Q: What does RPBE on rescaled r²SCAN geometries give for N bound to the Ta vacancy in Ta2C (P-3m1) (N coordinated by 5 Ta and 1 C, host C displaced from the lattice sites) (remark: not checked against measurements)?
A: The E_b of interstitial N to the vacancy (no ZPE, E_b > 0 for attraction) is 1.25 eV and the N–vacancy binding energy (relative to interstitial N, positive for attraction, with r2SCAN ZPE correction) is 1.25 eV.

Q: What does PBEsol on rescaled r²SCAN geometries give for N trapped at a vacancy of Ru in RuTi (Pm-3m) (N next to 1 Ru and 4 Ti) (remark: not checked against measurements)?
A: The E_b of interstitial N to the vacancy (no ZPE, E_b > 0 for attraction) is 1.70 eV and the N–vacancy binding energy (relative to interstitial N, positive for attraction, with r2SCAN ZPE correction) is 1.69 eV.